First-principles data

SiGeO4 (P6_3mc) | PBE (remark: doubtful: the cell and its end members may not have kept one structure) | mixing enthalpy with respect to P63/mmc SiO2 and P63/mmc GeO2 5.218 meV atom⁻¹
SiGe3O8 (P3m1) | SCAN (remark: doubtful: it includes the strain energy of another functional's geometry) | mixing enthalpy with respect to P63/mmc SiO2 and P63/mmc GeO2 13.56 meV atom⁻¹
Si3GeO8 (P3m1) | LDA (remark: doubtful: it includes the strain energy of another functional's geometry) | mixing enthalpy with respect to P63/mmc SiO2 and P63/mmc GeO2 10.21 meV atom⁻¹